First-principles data

- Mn₃SnBr₈ (space group R3̄m): HSE06 calculated least direct gap 3.56 eV, calculated band gap with spin-orbit coupling 3.41 eV
- SrV(PO4)2 (space group C2/m): r²SCAN+U elastic constant (C44) 61.5 GPa, elastic constant (C55) 47.4 GPa, elastic constant (C66) 58.7 GPa, elastic constant (C15) -19.5 GPa, elastic constant (C25) -20.2 GPa, elastic constant (C35) -8.8 GPa